Relaxed structures from a DFT study of Ir on Mg's site in Mg3CdTe4 (P-43m)

They can include metastable forms and reference structures, such as a clean host or a free molecule. Learned potentials proposed many of the starting structures, and made any amorphous part.

A periodic cell (Cd12IrMg35Te48, charge -1, atomic moments summing to 1.4 μB), relaxed in r2SCAN+rVV10:
96
Lattice="6.4584 12.9167 6.4584 6.4584 6.4584 -12.9167 -6.4584 12.9167 -6.4584" pbc="T T T"
Cd 0.081 19.486 -19.249
Te 1.492 21.184 -17.525
Mg 3.237 12.907 -16.116
Mg -0.003 16.157 -16.142
Mg 3.152 19.438 -16.149
Te 4.836 14.522 -14.511
Te 1.631 17.734 -14.534
Cd -0.066 19.417 -12.983
Mg 3.193 22.64 -12.972
Cd 0.017 12.912 -12.908
Mg -3.226 16.145 -12.917
Mg 3.22 16.131 -12.908
Mg 3.318 9.703 -12.817
Cd 6.374 12.803 -12.795
Te -1.635 17.739 -11.276
Te 4.823 17.742 -11.283
Te 1.618 21.016 -11.329
Te 8.102 21.008 -11.271
Te 4.827 24.184 -11.287
Te 8.101 27.459 -11.263
Te 1.651 14.522 -11.245
Te 4.965 11.095 -11.071
Mg 0.005 9.685 -9.68
Mg 3.292 12.836 -9.703
Mg -3.226 12.926 -9.66
Mg -0.018 16.126 -9.673
Mg 6.463 16.135 -9.696
Mg 3.209 19.392 -9.721
Mg 9.707 19.385 -9.664
Mg 6.477 22.617 -9.671
Mg 3.231 25.834 -9.705
Ir 6.456 9.682 -9.368
Te 4.781 8.056 -8.204
Te 8.143 11.304 -8.209
Te 1.626 11.282 -8.079
Te 4.82 14.546 -8.106
Te 1.64 17.744 -8.109
Te 8.094 17.736 -8.096
Te 4.81 21.013 -8.108
Te 11.294 21.004 -8.062
Te 1.627 24.195 -8.112
Te 4.827 27.458 -8.092
Te -1.67 14.572 -8.04
Te 8.131 24.173 -8.044
Cd 6.511 12.859 -6.553
Cd 0.005 6.454 -6.457
Mg 3.262 9.637 -6.517
Cd -0.017 12.906 -6.452
Mg 3.231 16.134 -6.478
Mg 9.7 16.139 -6.464
Cd 0.005 19.381 -6.471
Cd 6.456 19.381 -6.471
Mg 3.229 22.615 -6.463
Mg -3.232 9.704 -6.438
Mg -3.32 16.123 -6.359
Te 4.834 11.27 -4.88
Te 1.637 8.098 -4.822
Te -1.662 11.306 -4.784
Te 1.639 14.55 -4.83
Te 8.09 14.536 -4.848
Te -1.618 17.749 -4.841
Te 4.818 17.737 -4.835
Te 11.291 17.73 -4.844
Te 1.639 21.022 -4.822
Te 8.078 21.002 -4.827
Te 4.819 24.203 -4.813
Mg 6.451 9.685 -3.267
Mg 3.24 12.886 -3.269
Mg 6.45 16.116 -3.253
Mg 9.657 19.324 -3.261
Mg 0.003 3.226 -3.2
Mg 3.21 6.441 -3.216
Mg -0.02 9.672 -3.216
Mg -0.006 16.144 -3.238
Mg 3.232 19.375 -3.231
Mg 0.029 22.642 -3.211
Te 4.809 14.531 -1.651
Te 1.624 4.826 -1.603
Te 4.822 8.101 -1.649
Te 1.636 11.286 -1.648
Te -1.636 14.557 -1.637
Te 1.638 17.735 -1.639
Te 8.062 17.703 -1.641
Te -1.599 21.031 -1.646
Te 4.814 21.015 -1.626
Te 1.633 24.24 -1.591
Mg 3.222 9.689 -0.006
Cd -0.003 12.926 -0.008
Cd 6.461 12.917 -0.004
Mg 3.234 16.137 -0.003
Cd 0.002 19.377 0.002
Te 1.628 8.098 1.608
Te 4.826 11.283 1.634
Te 8.094 14.55 1.641
Te 4.824 17.73 1.641
Mg 3.264 6.503 3.191

A periodic cell (Cd12IrMg35Te48, atomic moments summing to 2.1 μB), relaxed in r2SCAN+rVV10:
96
Lattice="6.4584 12.9167 6.4584 6.4584 6.4584 -12.9167 -6.4584 12.9167 -6.4584" pbc="T T T"
Te 1.546 21.085 -17.66
Mg 0 16.141 -16.143
Mg 3.197 19.397 -16.135
Te 4.797 27.448 -14.555
Te 4.832 14.539 -14.538
Te 1.633 17.733 -14.546
Cd 6.455 6.484 -12.888
Mg 3.263 9.683 -12.885
Cd 0.004 12.914 -12.912
Cd 6.464 12.895 -12.889
Mg -3.224 16.148 -12.916
Mg 3.232 16.142 -12.91
Cd 0.004 19.4 -12.939
Cd 6.457 19.38 -12.915
Mg 3.198 22.596 -12.94
Cd 6.455 25.833 -12.917
Te 1.652 14.531 -11.267
Te 8.093 14.555 -11.273
Te 4.825 17.742 -11.277
Te -1.625 17.754 -11.293
Te 1.633 21.011 -11.275
Te 4.809 24.188 -11.298
Te 8.096 27.462 -11.276
Te 4.92 11.204 -11.199
Mg 3.262 6.485 -9.692
Mg 0.001 9.688 -9.684
Ir 6.461 9.684 -9.681
Mg -3.233 12.915 -9.68
Mg 3.263 12.889 -9.678
Mg 9.655 12.885 -9.691
Mg -0.002 16.14 -9.684
Mg 6.461 16.15 -9.683
Mg 3.228 19.375 -9.684
Mg 9.689 19.377 -9.681
Mg 6.459 22.609 -9.683
Mg 3.23 25.826 -9.689
Te 4.911 8.17 -8.165
Te 8.001 11.206 -8.164
Te 1.636 11.28 -8.093
Te -1.654 14.557 -8.074
Te 4.827 14.555 -8.093
Te 1.632 17.74 -8.088
Te 8.094 17.743 -8.087
Te 4.823 21.012 -8.089
Te 1.635 24.197 -8.089
Te 8.112 24.189 -8.073
Te 4.823 27.462 -8.092
Cd 0.006 6.461 -6.461
Mg -3.231 9.689 -6.451
Mg 3.261 9.695 -6.481
Cd 0.003 12.917 -6.458
Cd 6.458 12.896 -6.478
Mg 3.233 16.146 -6.456
Mg 9.687 16.146 -6.454
Cd -0.005 19.373 -6.45
Cd 6.464 19.382 -6.453
Mg 3.227 22.602 -6.451
Mg -3.26 16.15 -6.428
Te 1.655 8.1 -4.839
Te -1.651 11.301 -4.815
Te 4.829 11.281 -4.82
Te 8.094 14.535 -4.834
Te 1.639 14.551 -4.822
Te -1.636 17.734 -4.817
Te 4.83 17.743 -4.821
Te 11.285 17.736 -4.819
Te 1.632 21.011 -4.812
Te 8.097 21.015 -4.816
Te 4.822 24.199 -4.818
Mg 0.001 3.229 -3.229
Mg -3.224 6.453 -3.223
Mg 3.231 6.457 -3.227
Mg 0 9.687 -3.233
Mg 6.458 9.686 -3.224
Mg 3.233 12.914 -3.229
Mg 0.002 16.142 -3.228
Mg 6.472 16.148 -3.233
Mg 3.231 19.373 -3.226
Mg -0.009 22.601 -3.214
Te 1.633 4.822 -1.635
Te 4.821 8.093 -1.631
Te 1.636 11.281 -1.632
Te -1.638 14.554 -1.638
Te 4.83 14.556 -1.638
Te 1.634 17.738 -1.634
Te 8.116 17.757 -1.642
Te 4.821 21.014 -1.633
Te 1.625 24.21 -1.614
Mg 3.229 9.686 0.007
Cd 6.459 12.917 0.002
Mg 3.233 16.145 0.001
Te 4.826 11.283 1.64
Te 1.638 14.555 1.64
Te 8.096 14.553 1.635
Te 4.829 17.742 1.633
Te 4.826 14.556 4.823

A periodic cell (Cd12IrMg35Te48, charge +2, atomic moments summing to 0.7 μB), relaxed in r2SCAN+rVV10 with forces of up to 0.10 eV/Å left:
96
Lattice="6.4584 12.9167 6.4584 6.4584 6.4584 -12.9167 -6.4584 12.9167 -6.4584" pbc="T T T"
Te 1.593 21.083 -17.507
Mg 3.237 12.9 -16.129
Mg 3.328 19.298 -16.012
Te 4.83 14.516 -14.497
Te 1.623 17.715 -14.529
Te 4.782 27.418 -14.533
Cd 6.43 6.476 -12.87
Mg 3.236 16.139 -12.872
Cd 0.053 19.39 -12.909
Mg 3.257 22.514 -12.9
Cd 6.469 25.818 -12.903
Te 1.605 14.557 -11.259
Te -1.651 17.789 -11.314
Te 4.821 17.756 -11.268
Te 1.619 21.023 -11.256
Te 4.798 24.181 -11.305
Te 8.098 27.45 -11.259
Te 8.081 14.565 -11.235
Te 8.123 21.032 -11.245
Te 4.869 11.211 -11.089
Ir 6.452 9.694 -9.754
Mg -3.245 12.924 -9.666
Mg -0.034 16.183 -9.667
Mg 6.461 16.199 -9.659
Mg 3.23 19.377 -9.661
Mg 9.708 19.395 -9.653
Mg 6.457 22.612 -9.673
Mg 3.222 25.802 -9.679
Mg 6.459 29.02 -9.669
Mg 3.133 12.995 -9.574
Mg -0.005 22.598 -9.629
Te 4.981 8.252 -8.236
Te 7.954 11.089 -8.224
Te 1.586 11.287 -8.072
Te 4.83 14.574 -8.086
Te 1.624 17.745 -8.076
Te 8.109 17.767 -8.063
Te 4.811 21.032 -8.084
Te 1.629 24.198 -8.066
Te 8.103 24.208 -8.051
Te 4.805 27.454 -8.09
Te -1.674 14.567 -8.042
Te 11.31 21.047 -8.039
Mg 3.219 9.77 -6.453
Cd 6.398 12.907 -6.466
Mg 9.686 16.146 -6.455
Cd 6.436 19.387 -6.463
Mg -3.231 9.672 -6.428
Cd -0.014 12.948 -6.409
Mg -3.214 16.206 -6.416
Mg 3.229 16.175 -6.427
Cd 0.022 19.402 -6.432
Mg 3.213 22.601 -6.431
Mg 9.652 22.571 -6.441
Cd 6.43 25.829 -6.442
Te 1.678 8.087 -4.857
Te 8.099 14.495 -4.867
Te -1.623 11.266 -4.796
Te 4.843 11.265 -4.806
Te 1.663 14.544 -4.809
Te -1.598 17.728 -4.79
Te 4.842 17.749 -4.804
Te 11.299 17.73 -4.797
Te 1.627 21.025 -4.77
Te 8.066 21.033 -4.802
Te 4.798 24.21 -4.802
Mg -3.22 19.363 -3.286
Mg 9.678 19.387 -3.303
Mg 0.006 3.233 -3.234
Mg 3.225 6.466 -3.198
Mg 0.037 9.656 -3.202
Mg 3.248 12.922 -3.2
Mg 0.052 16.14 -3.203
Mg 6.489 16.141 -3.246
Mg 3.232 19.372 -3.211
Mg -0.021 22.608 -3.178
Mg 6.409 22.611 -3.215
Te 1.619 4.813 -1.592
Te 4.807 8.085 -1.596
Te 1.652 11.273 -1.62
Te -1.573 14.542 -1.605
Te 4.855 14.566 -1.636
Te 1.654 17.738 -1.61
Te 8.136 17.777 -1.65
Te 4.813 21.011 -1.613
Te 1.627 24.232 -1.559
Cd 0.042 6.469 0.042
Mg 3.241 9.702 0.035
Cd 6.455 12.92 0.019
Mg 3.254 16.142 0.01
Mg 9.681 16.142 -0.003
Cd 6.455 19.37 -0.003
Cd 0.06 12.906 0.057
Te 8.099 14.561 1.648
Te 4.838 17.746 1.646
Te 4.829 11.292 1.675

A periodic cell (Cd6IrMg17Te24, charge +3), relaxed in HSE06:
48
Lattice="6.4584 -6.4584 6.4584 6.4584 -6.4584 -6.4584 6.4584 12.9167 0" pbc="T T T"
Te 11.338 -1.665 -4.802
Te 8.06 1.666 -4.764
Te 11.296 4.793 -4.763
Te 7.886 -4.678 -4.671
Mg 9.75 0.028 -3.349
Mg 9.614 6.436 -3.343
Ir 6.44 -3.218 -3.204
Mg 12.938 3.143 -3.228
Mg 9.696 -6.492 -3.119
Te 4.996 -4.689 -1.756
Te 7.902 -1.761 -1.761
Te 11.304 -4.855 -1.618
Te 14.569 -1.648 -1.625
Te 11.262 1.582 -1.646
Te 4.787 1.692 -1.609
Te 14.567 4.774 -1.612
Te 8.105 4.869 -1.647
Cd 13.081 -6.387 -0.055
Cd 19.189 -0.067 -0.051
Mg 9.682 3.225 -0.065
Mg 9.734 -3.323 0.035
Mg 16.139 -3.231 0.02
Mg 3.162 -3.125 0.031
Cd 12.921 -0.027 -0.029
Mg 16.11 3.107 0.009
Mg 3.242 3.358 0.007
Cd 6.448 6.474 -0.029
Cd 6.561 -6.563 0.075
Cd 6.334 0.098 0.069
Te 8.103 -4.844 1.64
Te 4.786 -1.604 1.645
Te 11.237 -1.622 1.586
Te 8.124 1.602 1.578
Te 11.232 4.852 1.583
Te 8.124 8.082 1.583
Te 14.478 1.663 1.659
Te 11.453 -8.218 1.78
Mg 6.445 -3.225 3.214
Mg 12.88 -3.144 3.233
Mg 9.705 0.012 3.221
Mg 6.528 3.192 3.231
Mg 12.829 3.263 3.236
Mg 9.654 6.451 3.221
Mg 9.654 -6.412 3.338
Te 4.81 -4.804 4.798
Te 8.085 -1.648 4.794
Te 11.254 1.641 4.84
Te 14.505 4.864 4.838

A periodic cell (Cd6IrMg17Te24, charge +2, net moment 1 μB), relaxed in HSE06 with forces of up to 0.19 eV/Å left:
48
Lattice="6.4584 -6.4584 6.4584 6.4584 -6.4584 -6.4584 6.4584 12.9167 0" pbc="T T T"
Te 8.072 1.642 -4.782
Te 11.28 4.8 -4.779
Te 8.057 -4.755 -4.623
Ir 6.45 -3.245 -3.344
Mg 9.72 -0.026 -3.335
Mg 9.636 6.473 -3.331
Mg 12.927 3.16 -3.236
Mg 9.768 -6.547 -3.14
Te 4.956 -4.62 -1.825
Te 7.933 -1.849 -1.834
Te 11.247 1.575 -1.663
Te 8.107 4.864 -1.666
Te 11.268 -11.257 -1.607
Te 11.347 -4.906 -1.599
Te 14.566 -1.651 -1.65
Te 4.799 1.661 -1.62
Te 14.561 4.785 -1.622
Cd 6.494 -6.46 -0.054
Cd 6.405 -0.019 -0.054
Mg 9.677 3.221 -0.056
Mg 9.707 -3.338 -0.033
Mg 16.136 -3.239 0.002
Mg 3.184 -3.136 -0.029
Cd 12.897 -0.045 -0.038
Mg 16.097 3.157 0.046
Mg 3.264 3.289 0.042
Cd 6.462 6.481 -0.037
Cd 13.001 -6.502 0.062
Cd 19.269 0.017 0.057
Te 8.107 1.555 1.547
Te 11.246 4.89 1.546
Te 8.065 -4.831 1.605
Te 11.217 -1.66 1.572
Te 4.833 -1.648 1.607
Te 14.452 1.648 1.644
Te 4.904 4.794 1.647
Te 8.133 8.103 1.576
Te 11.302 -8.179 1.853
Mg 6.449 -3.239 3.237
Mg 12.883 -3.175 3.217
Mg 9.677 -0.028 3.224
Mg 6.529 3.154 3.219
Mg 12.822 3.284 3.214
Mg 9.677 6.473 3.224
Mg 9.588 -6.384 3.327
Te 8.087 -1.676 4.849
Te 11.25 1.631 4.811
Te 14.463 4.884 4.854

A periodic cell (Cd6IrMg17Te24, charge +1, net moment 2 μB), relaxed in HSE06 with forces of up to 0.11 eV/Å left:
48
Lattice="6.4584 -6.4584 6.4584 6.4584 -6.4584 -6.4584 6.4584 12.9167 0" pbc="T T T"
Cd 12.872 6.486 -6.372
Te 11.346 -1.641 -4.803
Te 8.082 1.672 -4.803
Te 11.297 4.778 -4.8
Te 8.026 -4.789 -4.583
Mg 9.755 0.053 -3.311
Mg 9.626 6.4 -3.31
Mg 9.76 -6.543 -3.168
Ir 6.461 -3.233 -3.219
Mg 12.981 3.201 -3.228
Te 4.891 -4.778 -1.86
Te 8.026 -1.682 -1.862
Te 14.572 -1.632 -1.656
Te 11.297 -11.255 -1.588
Te 8.16 -8.146 -1.579
Te 11.34 -4.894 -1.604
Te 11.302 1.634 -1.644
Te 4.765 1.683 -1.578
Te 8.08 4.815 -1.647
Cd 6.476 -6.453 -0.086
Mg 9.666 -3.272 -0.1
Mg 3.253 -3.193 -0.098
Cd 6.447 -0.012 -0.083
Mg 16.15 -3.234 -0.02
Cd 12.911 -0.029 -0.021
Mg 9.69 3.225 -0.019
Cd 6.474 6.475 -0.019
Mg 9.728 -9.729 0.122
Cd 12.966 -6.5 0.087
Mg 3.195 3.263 0.12
Te 8.075 -4.816 1.576
Te 11.224 -1.665 1.567
Te 4.846 -1.65 1.578
Te 8.107 1.569 1.579
Te 11.273 4.885 1.575
Te 8.154 8.116 1.57
Te 14.492 1.633 1.654
Te 11.352 -8.134 1.885
Mg 6.46 -3.233 3.224
Mg 12.856 -3.208 3.227
Mg 9.681 -0.041 3.229
Mg 6.512 3.173 3.227
Mg 12.866 3.278 3.223
Mg 9.701 6.495 3.23
Mg 9.617 -6.377 3.297
Te 11.271 1.622 4.804
Te 8.037 -8.034 4.851
Te 8.084 -1.669 4.867

A periodic cell (Cd6IrMg17Te24, net moment 3 μB), relaxed in HSE06:
48
Lattice="6.4584 -6.4584 6.4584 6.4584 -6.4584 -6.4584 6.4584 12.9167 0" pbc="T T T"
Cd 6.45 -6.441 -6.446
Te 8.01 -4.768 -4.757
Te 11.291 -1.643 -4.827
Te 8.069 1.633 -4.823
Te 11.284 4.811 -4.828
Mg 9.654 -0.031 -3.256
Mg 9.702 6.473 -3.254
Mg 9.65 -6.455 -3.22
Ir 6.448 -3.234 -3.233
Mg 12.921 3.208 -3.237
Te 4.89 -4.764 -1.705
Te 8.011 -1.709 -1.705
Te 14.548 -1.649 -1.65
Te 11.262 1.603 -1.659
Te 8.097 4.834 -1.661
Te 11.277 -4.851 -1.63
Te 4.797 1.642 -1.616
Te 14.555 4.796 -1.62
Cd 6.449 -6.451 -0.034
Cd 12.907 -6.489 0.014
Mg 9.649 -3.262 -0.028
Mg 3.246 -3.213 -0.032
Mg 16.135 -3.239 0.001
Cd 6.446 -0.031 -0.033
Cd 12.904 -0.018 -0.017
Mg 3.195 3.239 0.025
Mg 9.676 3.217 -0.027
Mg 16.16 3.206 0.025
Cd 6.457 6.456 -0.017
Te 8.09 -4.853 1.635
Te 11.25 -1.652 1.602
Te 4.803 -1.623 1.636
Te 8.087 1.609 1.602
Te 14.525 1.627 1.631
Te 11.263 4.829 1.602
Te 8.106 8.095 1.6
Te 11.346 -8.162 1.696
Mg 9.704 -6.479 3.238
Mg 6.449 -3.236 3.217
Mg 12.888 -3.225 3.226
Mg 9.679 -0.013 3.213
Mg 6.458 3.198 3.219
Mg 12.892 3.24 3.217
Mg 9.677 6.456 3.215
Te 8.083 -1.64 4.816
Te 11.267 1.628 4.813
Te 14.531 4.833 4.824
Te 11.273 8.087 4.815

A periodic cell (Cd6IrMg17Te24, charge -1, net moment 2 μB), relaxed in HSE06:
48
Lattice="6.4584 -6.4584 6.4584 6.4584 -6.4584 -6.4584 6.4584 12.9167 0" pbc="T T T"
Cd 6.54 -6.362 -6.374
Te 11.311 4.804 -4.856
Te 11.3 -1.633 -4.832
Te 7.958 -4.665 -4.646
Mg 9.655 -6.408 -3.282
Mg 9.736 0.074 -3.276
Mg 9.646 6.379 -3.276
Mg 12.978 3.263 -3.232
Ir 6.458 -3.235 -2.934
Te 8.15 -1.589 -1.754
Te 14.56 -1.627 -1.656
Te 11.231 8.036 -1.747
Te 8.164 -8.094 -1.612
Te 11.302 -4.865 -1.628
Te 4.759 1.626 -1.605
Te 11.323 1.675 -1.64
Te 8.06 4.773 -1.646
Cd 6.432 -6.423 -0.09
Mg 3.275 -3.235 -0.082
Mg 9.646 -3.23 -0.084
Cd 6.494 -0.051 -0.093
Mg 16.147 -3.233 -0.017
Cd 12.907 -0.01 -0.005
Mg 9.689 3.225 0.009
Cd 6.477 6.458 -0.009
Mg 9.766 -9.674 0.072
Cd 12.839 -6.562 0.085
Mg 3.154 3.211 0.071
Te 8.098 -4.84 1.597
Te 14.526 -4.811 1.604
Te 11.255 -1.656 1.605
Te 4.823 -1.622 1.594
Te 8.083 1.614 1.616
Te 14.539 1.627 1.627
Te 11.294 4.835 1.619
Te 8.123 8.106 1.603
Te 11.419 -8.257 1.813
Mg 9.724 -6.513 3.179
Mg 12.857 -3.273 3.229
Mg 6.461 -3.23 3.202
Mg 9.671 -0.023 3.218
Mg 6.457 3.207 3.232
Mg 12.922 3.244 3.233
Mg 9.71 6.478 3.219
Te 8.077 -8.06 4.832
Te 4.844 -4.822 4.83
Te 8.079 -1.638 4.829
Te 11.281 1.62 4.805

A periodic cell (Cd6IrMg17Te24, charge -2, net moment 1 μB), relaxed in HSE06:
48
Lattice="6.4584 -6.4584 6.4584 6.4584 -6.4584 -6.4584 6.4584 12.9167 0" pbc="T T T"
Te 8.031 -4.769 -4.786
Te 11.269 -1.636 -4.823
Te 11.315 4.82 -4.846
Mg 9.652 -6.426 -3.306
Ir 6.596 -3.344 -3.162
Mg 12.885 -3.239 -3.207
Mg 9.638 -0.018 -3.201
Mg 12.956 3.262 -3.215
Mg 9.746 6.465 -3.204
Te 4.867 -4.732 -1.776
Te 7.995 -1.664 -1.76
Te 8.083 4.798 -1.657
Te 8.148 -8.094 -1.608
Te 11.266 -4.846 -1.624
Te 14.559 -1.635 -1.639
Te 4.81 1.621 -1.645
Te 11.289 1.652 -1.646
Cd 6.403 -6.369 -0.135
Mg 3.305 -3.268 -0.064
Mg 9.584 -3.187 -0.106
Cd 6.532 -0.037 -0.065
Mg 16.16 -3.239 0.009
Cd 0.133 0.011 0.008
Cd 12.901 -0.004 -0.001
Mg 3.183 3.172 0.024
Mg 9.69 3.236 0.013
Cd 6.474 6.435 0.012
Mg 9.799 -9.644 0.076
Cd 12.787 -6.574 0.085
Te 8.105 -4.852 1.599
Te 14.537 -4.843 1.594
Te 11.251 -1.657 1.605
Te 4.843 -1.634 1.611
Te 14.575 1.602 1.609
Te 11.311 4.841 1.61
Te 8.107 8.097 1.629
Te 8.093 1.658 1.66
Te 11.454 -8.289 1.828
Mg 9.769 -6.531 3.141
Mg 12.893 -3.271 3.205
Mg 6.472 -3.247 3.199
Mg 9.67 -0.021 3.233
Mg 12.945 3.214 3.191
Mg 9.717 6.469 3.228
Te 4.852 -4.838 4.834
Te 8.075 -1.637 4.835
Te 11.3 1.621 4.812
Te 14.587 4.784 4.769

A periodic cell (Cd6IrMg17Te24, charge -3), relaxed in HSE06 with forces of up to 0.15 eV/Å left:
48
Lattice="6.4584 -6.4584 6.4584 6.4584 -6.4584 -6.4584 6.4584 12.9167 0" pbc="T T T"
Te 11.322 4.845 -4.87
Te 11.239 -1.635 -4.846
Te 7.98 -4.709 -4.737
Mg 9.601 -6.402 -3.331
Ir 6.502 -3.265 -3.24
Mg 12.873 -3.207 -3.233
Mg 9.577 -0.071 -3.173
Mg 6.469 3.168 -3.23
Mg 12.929 3.269 -3.23
Mg 9.821 6.513 -3.17
Te 4.986 -4.705 -1.773
Te 7.969 -1.776 -1.769
Te 11.22 -4.781 -1.684
Te 1.722 -1.702 -1.69
Te 11.277 1.632 -1.652
Te 8.118 4.811 -1.655
Te 8.1 -8.078 -1.632
Te 14.55 -1.638 -1.625
Te 4.836 1.595 -1.642
Mg 3.361 -3.312 -0.068
Mg 9.58 -3.174 -0.064
Cd 6.579 -0.092 -0.078
Cd 12.811 6.523 -0.07
Mg 9.787 -9.589 0.029
Cd 12.705 -6.536 0.007
Mg 16.153 -3.242 0.036
Cd 0.208 0.041 -0.008
Cd 12.916 0.017 0.021
Mg 3.156 3.125 0.011
Mg 9.697 3.222 0.021
Cd 6.476 6.419 0.018
Te 8.102 -4.856 1.622
Te 14.526 -4.871 1.586
Te 11.288 -1.652 1.64
Te 4.835 -1.627 1.621
Te 14.615 1.614 1.613
Te 8.105 8.089 1.635
Te 8.092 1.659 1.672
Te 11.297 4.781 1.681
Te 11.447 -8.264 1.758
Mg 9.798 -6.543 3.11
Mg 6.469 -3.24 3.195
Mg 9.673 -0.025 3.243
Mg 12.98 3.185 3.226
Mg 9.715 6.468 3.247
Te 4.854 -4.837 4.837
Te 8.075 -1.633 4.834
Te 11.301 1.616 4.832

A periodic cell (Cd6IrMg17Te24, charge +1), relaxed in HSE06 with forces of up to 0.16 eV/Å left:
48
Lattice="6.4584 -6.4584 6.4584 6.4584 -6.4584 -6.4584 6.4584 12.9167 0" pbc="T T T"
Cd 6.422 -6.395 -6.315
Te 8.076 1.641 -4.781
Te 11.274 4.801 -4.779
Te 8.18 -4.872 -4.555
Ir 6.455 -3.248 -3.555
Mg 9.671 -0.065 -3.299
Mg 9.682 6.512 -3.297
Mg 12.935 3.166 -3.239
Mg 9.837 -6.616 -3.123
Te 5.003 -4.564 -1.904
Te 7.89 -1.906 -1.91
Te 14.563 -1.648 -1.659
Te 11.24 1.572 -1.668
Te 8.113 4.87 -1.672
Te 11.368 -4.918 -1.58
Te 4.796 1.675 -1.602
Te 14.564 4.77 -1.605
Te 11.273 -11.254 -1.549
Cd 6.457 -6.389 -0.145
Mg 9.653 -3.326 -0.099
Mg 3.24 -3.147 -0.098
Cd 6.444 -0.089 -0.144
Mg 16.134 -3.238 0.003
Cd 12.885 -0.047 -0.029
Mg 9.676 3.222 -0.041
Cd 6.472 6.486 -0.029
Mg 3.241 3.237 0.105
Mg 16.119 3.213 0.111
Cd 12.927 -6.55 0.152
Te 8.09 1.53 1.53
Te 11.262 4.915 1.529
Te 8.025 -4.799 1.587
Te 4.875 -1.68 1.586
Te 11.191 -1.678 1.56
Te 8.159 8.123 1.562
Te 14.453 1.637 1.65
Te 4.902 4.807 1.654
Te 11.185 -8.072 1.928
Mg 12.876 -3.181 3.216
Mg 9.653 -0.045 3.233
Mg 6.519 3.138 3.211
Mg 12.83 3.301 3.206
Mg 9.699 6.49 3.233
Mg 9.523 -6.318 3.342
Mg 6.449 -3.24 3.269
Te 11.25 1.63 4.801
Te 8.079 -1.678 4.907
Te 14.441 4.896 4.872

A periodic cell (Cd6IrMg17Te24, charge +3), relaxed in DD-RSH-CAM:
48
Lattice="6.4584 -6.4584 6.4584 6.4584 -6.4584 -6.4584 6.4584 12.9167 0" pbc="T T T"
Te 11.333 -1.67 -4.796
Te 8.063 1.672 -4.762
Te 11.293 4.787 -4.76
Te 7.889 -4.669 -4.661
Mg 9.751 0.032 -3.353
Mg 9.613 6.432 -3.347
Ir 6.44 -3.218 -3.206
Mg 12.937 3.143 -3.227
Mg 9.697 -6.494 -3.114
Te 4.994 -4.677 -1.765
Te 7.904 -1.774 -1.77
Te 8.109 4.865 -1.651
Te 11.301 -4.85 -1.622
Te 14.573 -1.651 -1.628
Te 11.257 1.586 -1.65
Te 4.782 1.698 -1.611
Te 14.572 4.768 -1.614
Cd 13.082 -6.386 -0.056
Cd 19.188 -0.068 -0.052
Mg 9.682 3.225 -0.064
Mg 9.736 -3.328 0.039
Mg 16.139 -3.231 0.019
Mg 3.16 -3.121 0.035
Cd 12.92 -0.027 -0.028
Mg 16.11 3.102 0.006
Mg 3.242 3.363 0.004
Cd 6.448 6.474 -0.028
Cd 6.563 -6.564 0.076
Cd 6.334 0.1 0.07
Te 8.107 -4.842 1.645
Te 11.232 -1.627 1.59
Te 8.127 1.607 1.582
Te 11.229 4.848 1.587
Te 8.128 8.087 1.586
Te 4.782 -1.607 1.651
Te 14.483 1.668 1.664
Te 11.451 -8.228 1.789
Mg 6.445 -3.225 3.215
Mg 12.881 -3.143 3.233
Mg 9.705 0.013 3.22
Mg 6.53 3.193 3.231
Mg 12.827 3.262 3.236
Mg 9.654 6.449 3.219
Mg 9.653 -6.409 3.344
Te 4.806 -4.802 4.791
Te 8.089 -1.651 4.788
Te 11.249 1.645 4.836
Te 14.509 4.859 4.833

A periodic cell (Cd6IrMg17Te24, charge +2, net moment 1 μB), relaxed in DD-RSH-CAM:
48
Lattice="6.4584 -6.4584 6.4584 6.4584 -6.4584 -6.4584 6.4584 12.9167 0" pbc="T T T"
Te 8.077 1.648 -4.779
Te 11.275 4.795 -4.776
Te 8.077 -4.759 -4.624
Ir 6.449 -3.245 -3.349
Mg 9.723 -0.023 -3.339
Mg 9.632 6.47 -3.335
Mg 12.925 3.158 -3.236
Mg 9.773 -6.55 -3.133
Te 4.945 -4.616 -1.823
Te 7.943 -1.853 -1.832
Te 14.571 -1.655 -1.654
Te 11.242 1.578 -1.666
Te 8.111 4.861 -1.669
Te 11.263 -11.255 -1.614
Te 11.347 -4.901 -1.602
Te 4.797 1.668 -1.626
Te 14.564 4.777 -1.626
Mg 9.677 3.221 -0.056
Cd 6.499 -6.466 -0.047
Mg 9.713 -3.344 -0.027
Mg 16.137 -3.238 0.001
Mg 3.178 -3.13 -0.022
Cd 6.4 -0.012 -0.047
Cd 12.896 -0.045 -0.039
Mg 16.093 3.15 0.041
Mg 3.268 3.294 0.036
Cd 6.461 6.482 -0.037
Cd 13.006 -6.498 0.057
Cd 19.265 0.014 0.053
Te 11.241 4.883 1.55
Te 8.069 -4.827 1.612
Te 4.829 -1.651 1.614
Te 11.214 -1.663 1.577
Te 8.112 1.561 1.551
Te 14.454 1.651 1.648
Te 8.136 8.106 1.581
Te 4.901 4.79 1.651
Te 11.283 -8.175 1.852
Mg 6.449 -3.239 3.238
Mg 12.886 -3.173 3.216
Mg 9.677 -0.025 3.221
Mg 6.53 3.156 3.218
Mg 12.821 3.283 3.214
Mg 9.676 6.47 3.222
Mg 9.584 -6.381 3.333
Te 8.092 -1.679 4.842
Te 11.245 1.636 4.806
Te 14.464 4.879 4.851
